* alpha-quartz SiO₂, defect pair of F replacing O and H at an interstitial site (F_O–Hᵢ), charge +1, spin 1/2, about C1 symmetry, nucleus: H with 1 Si at 1.98 Å and 2 O at 2.25 to 2.27 Å, part of the defect and with the most spin: DD-PBE0 on HSE06 geometries (remark: this charge is never the stable one) ¹H Fermi contact coupling 1375 MHz, ¹H anisotropic hyperfine constant b (A∥ = a + 2b) 7.40 MHz, site spin magnetisation (Voronoi-cell integration) 0.774 electrons
* sapphire (Al₂O₃), H at an interstitial site (Hᵢ), charge 0, spin 1/2, about S6 symmetry, nucleus: H with 2 Al at 1.93 Å and 6 O at 2.03 Å, part of the defect and with the most spin: PBEsol on HSE06 geometries (remark: this charge is never the stable one) ¹H Fermi contact coupling 1278 MHz, ¹H anisotropic hyperfine constant b (A∥ = a + 2b) 8.18 MHz, site spin magnetisation (Voronoi-cell integration) 0.611 electrons
* monoclinic ZrO2 [P21/c], F on O's site next to interstitial H, charge +1, spin 1/2, on the O site with 3 Zr at a mean 2.09 Å, about C1 symmetry, nucleus: H with 1 O at 0.97 Å and 1 Zr at 2.48 Å, part of the defect, 2.58 Å from the atom with the most spin: HSE06 (remark: this charge is never the stable one) ¹H Fermi contact coupling 26.0 MHz, ¹H anisotropic hyperfine constant b (A∥ = a + 2b) 2.32 MHz, site spin magnetisation (Voronoi-cell integration) 0.014 electrons, s contribution to the site's PAW-sphere spin magnetisation 0.006 electrons
* sinoite (Si₂N₂O), defect pair of C replacing N and H at an interstitial site (C_N–Hᵢ), charge -1, spin 1/2, about C1 symmetry, nucleus: H with 1 C at 1.76 Å and 1 Si at 1.80 Å, part of the defect and with the most spin: DD-PBE0 on HSE06 geometries (remark: this charge is never the stable one) ¹H Fermi contact coupling 568 MHz, ¹H anisotropic hyperfine constant b (A∥ = a + 2b) 12.9 MHz, site spin magnetisation (Voronoi-cell integration) 0.358 electrons
* 4H-SiC [P63mc], Ge on Si's site next to interstitial H, 4H polytype, charge 0, spin 1/2, on the quasi-cubic site of Si, about Cs symmetry, nucleus: H with 3 Si at 1.93 to 1.95 Å and 3 C at 2.09 to 2.12 Å, part of the defect and with the most spin: DD-PBE0 on HSE06 geometries (remark: this charge is never the stable one) ¹H Fermi contact coupling 1020 MHz, ¹H anisotropic hyperfine constant b (A∥ = a + 2b) -0.43 MHz, site spin magnetisation (Voronoi-cell integration) 0.468 electrons
* monoclinic HfO₂ [P2₁/c], defect pair of H at an interstitial site and interstitial O (Hᵢ–Oᵢ), charge 0, spin 1/2, about C1 symmetry, nucleus: H with 1 O at 0.97 Å and 1 Hf at 2.52 Å, part of the defect, 2.28 Å from the atom with the most spin: HSE06 (remark: this charge is never the stable one) ¹H Fermi contact coupling -18.4 MHz, ¹H anisotropic hyperfine constant b (A∥ = a + 2b) 13.9 MHz, site spin magnetisation (Voronoi-cell integration) 0.002 electrons, s contribution to the site's PAW-sphere spin magnetisation -0.004 electrons, spin-up minus spin-down p occupation in the atom's PAW sphere 0.002 electrons
* diamond cubic Si, defect pair of a Sn substitutional and H at an interstitial site (Sn_Si–Hᵢ), charge 0, spin 1/2, about C3v symmetry, nucleus: H with 1 Si at 1.56 Å, part of the defect, 4.39 Å from the atom with the most spin: r²SCAN on HSE06 geometries (remark: this charge is never the stable one; sensitive to the k-mesh; rough, as it's sensitive to the k-mesh) ¹H Fermi contact coupling 145 MHz, ¹H anisotropic hyperfine constant b (A∥ = a + 2b) 0.18 MHz
* beta-Si₃N₄, defect pair of Ti replacing Si and H at an interstitial site (Ti_Si–Hᵢ), charge 0, spin 1/2, about Cs symmetry, nucleus: H with 1 N at 1.03 Å and 1 Ti at 2.32 Å, part of the defect, 2.32 Å from the atom with the most spin: HSE06 ¹H Fermi contact coupling 4.57 MHz, ¹H anisotropic hyperfine constant b (A∥ = a + 2b) 5.99 MHz, site spin magnetisation (Voronoi-cell integration) 0.015 electrons, s contribution to the site's PAW-sphere spin magnetisation 0.001 electrons, spin-up minus spin-down p occupation in the atom's PAW sphere 0.001 electrons
* wurtzite AlN, defect pair of O replacing N and H at an interstitial site (O_N–Hᵢ), charge +1, spin 1/2, about Cs symmetry, nucleus: H with 3 Al at 1.96 to 2.02 Å and 3 N at 2.08 to 2.14 Å, part of the defect and with the most spin: HSE06 (remark: this charge is never the stable one) ¹H Fermi contact coupling 1110 MHz, ¹H anisotropic hyperfine constant b (A∥ = a + 2b) 2.60 MHz, site spin magnetisation (Voronoi-cell integration) 0.528 electrons, s contribution to the site's PAW-sphere spin magnetisation 0.291 electrons, spin-up minus spin-down p occupation in the atom's PAW sphere 0.002 electrons